First-principles data

PET-MAD-S 1.6 (machine-learned potential) run on LiZrCu4 in F-43m, +1.5% shear strain between [110] and [001] finished: energy relative to the unstrained structure = 0.589 meV per atom, shear stress = 0.944 GPa
r²SCAN run on baddeleyite-type HfO2, +3% uniaxial strain along [001], other dimensions held finished: energy relative to the unstrained structure = 9.402 meV per atom, uniaxial stress σ (positive in tension) = 9.480 GPa
rigid-ion Morse (force field) run on ordered Mg0.125Zn0.875O in No. 156, +3% biaxial strain in the (0001) plane, other dimensions held finished: energy relative to the unstrained structure = 20.62 meV per atom, mean in-plane normal stress in the tension-positive convention = 8.742 GPa
GGA-PBEsol run on SiO2 in No. 72, -3.6% biaxial strain in the (010) plane finished: energy relative to the unstrained structure = 8.961 meV per atom, mean in-plane normal stress in the tension-positive convention = -3.146 GPa
GGA-PBEsol run on CaGeO3 perovskite in No. 62, +1% uniaxial strain along [001] finished: energy relative to the unstrained structure = 0.800 meV per atom, uniaxial stress σ (positive in tension) = 2.481 GPa
HSE run on ordered Si0.5Ge0.125Sn0.375 in No. 35, +4.5% biaxial strain in the (001) plane finished: energy relative to the unstrained structure = 36.25 meV per atom, mean in-plane normal stress in the tension-positive convention = 4.799 GPa
optB86b-vdW run on AcF2I in No. 164, -2.4% uniaxial strain along [1-100] finished: energy relative to the unstrained structure = 4.101 meV per atom, uniaxial stress σ (positive in tension) = -2.205 GPa
PET-MAD-S 1.6 (machine-learned potential) run on SrClBr in R-3m, +1% biaxial strain in the (11-20) plane finished: energy relative to the unstrained structure = 0.859 meV per atom, mean in-plane normal stress in the tension-positive convention = 0.442 GPa
GGA-PBEsol run on ordered In0.75Al0.25P in No. 121, -1.6% biaxial strain in the (100) plane finished: energy relative to the unstrained structure = 3.854 meV per atom, mean in-plane normal stress in the tension-positive convention = -1.634 GPa
PET-OMat-S (machine-learned potential) run on Cs2WO2S2 in No. 15, -0.75% biaxial strain in the (001) plane finished: energy relative to the unstrained structure = 0.196 meV per atom, mean in-plane normal stress in the tension-positive convention = -0.133 GPa
r²SCAN+rVV10 run on ordered Sn0.6Ge0.4S2 in No. 164, -2.4% biaxial strain in the (0001) plane finished: energy relative to the unstrained structure = 14.61 meV per atom, mean in-plane normal stress in the tension-positive convention = -4.679 GPa
GGA-PBEsol run on GeGa2O4 in No. 40, -1% biaxial strain in the (010) plane finished: energy relative to the unstrained structure = 1.220 meV per atom, mean in-plane normal stress in the tension-positive convention = -1.349 GPa
GGA-PBEsol run on 6H-SiC, +1% biaxial strain in the (11-20) plane finished: energy relative to the unstrained structure = 3.491 meV per atom, mean in-plane normal stress in the tension-positive convention = 5.342 GPa
GGA-PBEsol run on Lu2BiSbO6 in No. 146, +1% biaxial strain in the (0001) plane finished: energy relative to the unstrained structure = 1.478 meV per atom, mean in-plane normal stress in the tension-positive convention = 1.490 GPa
GGA-PBEsol run on ordered AlP0.8As0.2 in No. 119, -1.2% uniaxial strain along [100] finished: energy relative to the unstrained structure = 1.172 meV per atom, uniaxial stress σ (positive in tension) = -1.463 GPa
rev-vdW-DF2 run on epsilon-InSe in P-6m2, -1.2% biaxial strain in the (0001) plane finished: energy relative to the unstrained structure = 2.052 meV per atom, mean in-plane normal stress in the tension-positive convention = -0.916 GPa
mBEEF run on BaZnO2 in No. 63, +2% biaxial strain in the (010) plane finished: energy relative to the unstrained structure = 6.231 meV per atom, mean in-plane normal stress in the tension-positive convention = 2.949 GPa
r²SCAN run on ZnS in No. 156, +1% biaxial strain in the (10-10) plane finished: energy relative to the unstrained structure = 1.708 meV per atom, mean in-plane normal stress in the tension-positive convention = 1.388 GPa
EAM (force field) run on Ti2Ag in I4/mmm, +1% uniaxial strain along [100] finished: energy relative to the unstrained structure = 0.566 meV per atom, uniaxial stress σ (positive in tension) = 0.846 GPa
MACE-MPA-0 (machine-learned potential) run on TiPt6Pd in No. 123, +1% biaxial strain in the (001) plane finished: energy relative to the unstrained structure = 2.041 meV per atom, mean in-plane normal stress in the tension-positive convention = 2.058 GPa
r²SCAN run on B2Al4P5As in No. 156, +0.75% biaxial strain in the (0001) plane finished: energy relative to the unstrained structure = 1.254 meV per atom, mean in-plane normal stress in the tension-positive convention = 1.468 GPa
GGA-PBEsol run on ZnSe, +1.12% shear strain between [110] and [001] finished: energy relative to the unstrained structure = 0.356 meV per atom, shear stress = 0.444 GPa
PET-OMAD-S (machine-learned potential) run on Rb2TeO3 in No. 150, +1.5% biaxial strain in the (0001) plane finished: energy relative to the unstrained structure = 1.685 meV per atom, mean in-plane normal stress in the tension-positive convention = 0.767 GPa
r²SCAN run on CsKAg2ZrS4 in No. 3, -1.2% biaxial strain in the (010) plane finished: energy relative to the unstrained structure = 1.435 meV per atom, mean in-plane normal stress in the tension-positive convention = -0.695 GPa